Calculated properties

TaTiS<sub>3</sub>Te (No. 156)
functional: PBE+D3(BJ)
volume: 20.1 Å³ per atom

LaYCr<sub>2</sub>O<sub>6</sub> (No. 146)
functional: MACE-MPA-0 (machine-learned potential)
shear modulus (Hill average): 77.10 GPa
Young's modulus (Hill average): 200.0 GPa
elastic constant C11: 302.3 GPa
elastic constant C12: 147.8 GPa
elastic constant C13: 102.5 GPa
elastic constant C33: 210.4 GPa

ordered W<sub>0.25</sub>Mo<sub>0.75</sub>S<sub>2</sub> (No. 187), ε_[11-20] = +1.5%, uniaxial
functional: PBE+D3(BJ)
volume: 17.5 Å³ per atom

CoPd (Pmmn), +0.75% biaxial strain in the (010) plane
functional: DFT-PBEsol
density of states within about 0.2 eV of the Fermi level: 1.112 states/eV per atom
spin polarisation near the Fermi level: -75.95 %
largest spin moment on one atom: 1.847 μB
energy relative to the unstrained cell: 0.511 meV/atom
mean in-plane stress, positive in tension: 0.944 GPa
measured: unstrained CoPd (phase not stated): ordered moment 1.97 μB (for Co, neutron diffraction)

KSb<sub>2</sub> (No. 227), lattice fixed to that of KBi<sub>2</sub>
functional: MACE-MPA-0 (machine-learned potential)
shear modulus (Hill average): 6.76 GPa
Young's modulus (Hill average): 17.96 GPa
elastic constant C11: 25.96 GPa
elastic constant C12: 13.15 GPa
elastic constant C44: 7.01 GPa
Poisson's ratio (Hill average): 0.328

Au<sub>4</sub>MnO<sub>4</sub> (No. 121), ε_[001] = -1.5%, uniaxial
functional: DFT-PBE
net magnetic moment: 0.08 μB per atom

forsterite (Mg<sub>2</sub>SiO<sub>4</sub>), at p = 7.5 GPa
functional: HSE06@PBE
calculated band gap: 7.09 eV
measured: Mg2SiO4 (forsterite, Pnma) at ambient pressure: optical gap 7.5 eV (single crystal, onset of absorption, possibly excitonic, band gap may be higher, optical transmission)

Cd6S5Se (Cm), +2% biaxial strain in the (001) plane
functional: DFT-PBEsol
volume: 25.7 Å³ per atom